Calculated properties

| formula | symmetry | system | method | result |
|---|---|---|---|---|
| ordered Ta0.5Nb0.5N | Cm, No. 8 | - | DFT (LDA) | density of states within about 0.4 eV of the Fermi energy 0.098 states/eV per atom |
| AgSbPCl | Amm2 | at 1.5 GPa | r²SCAN+rVV10 | density of states within about 0.2 eV of the Fermi energy 0.183 states/eV per atom |